Computed values

formula, symmetry, theory, remark, CaIrO₃–SrIrO₃ mixing energy (Cmcm endmembers as reference) [meV per atom]
ordered Sr₀.₅Ca₀.₅IrO₃, Amm2, LAK, doubtful, 6.535